| crystal | symmetry | method | bulk modulus [GPa] |
|---|---|---|---|
| Nd2 Os3 Si9 Sr1 | Cm, monoclinic | DFT-r2SCAN | 120 |